DFT results

DFT (r2SCAN) gives ordered Hf0.5Zr0.5As0.5P0.5 (P-6m2, no. 187) an enthalpy of formation of -1.43 eV atom⁻¹.
r²SCAN+D3(BJ)-ATM predicts that NaKPH (P3m1, no. 156) has an enthalpy of formation of -0.44 eV atom⁻¹.
DFT (r2SCAN) predicts that SrY4Pt4 (C2/m) has an enthalpy of formation of -1.15 eV atom⁻¹.
GAM gives Co3Mo4 (P6/mmm, no. 191) an enthalpy of formation of 0.16 eV atom⁻¹.
hybrid DFT (HSE06) predicts that HgEu (Pm-3m, no. 221) (remark: doubtful: it includes the strain energy of another functional's geometry) has an enthalpy of formation of -0.53 eV atom⁻¹.
DFT (LDA) predicts that Zr5Te6 (P-3m1) (remark: doubtful: it includes the strain energy of another functional's geometry) has an enthalpy of formation of -0.96 eV atom⁻¹.
optPBE-vdW gives ErH3O3 (P63/m, no. 176) (remark: not the ground state; doubtful: it includes the strain energy of another functional's geometry) an enthalpy of formation of -1.94 eV atom⁻¹. Experiment gives ErH3O3 (P63/m) a formation enthalpy of -340.5 kcal/mol (298 K).
rVV10 gives GeSbTe3 (R3m, no. 160) an enthalpy of formation of -0.07 eV atom⁻¹.